Computed values

[Zn(H2O)6]²⁺ + C5H5N ⇌ [Zn(C5H5N)(H2O)5]²⁺ + H2O in water, ligand, in any protonation state: pyridine
functional: ωB97M-V/SMD//B3LYP-D4 with no outer waters
remark: this method missed its lab check; the method's mean absolute error on like measurements is 8.1 log units
log10 of the stability constant at 25 °C: 1.9
standard reaction Gibbs energy at 25 °C: -11.0 kJ mol⁻¹

the aqueous equilibrium [Ni(H2O)6]²⁺ + HO2⁻ ⇌ [Ni(HO2)(H2O)5]⁺ + H2O, ligand, in any protonation state: peroxide
functional: ωB97M-V/C-PCM//B3LYP-D4 with no outer waters
remark: the same calculation in ωB97M-V/SMD missed its lab check
log10 of the stability constant at 25 °C: 17.9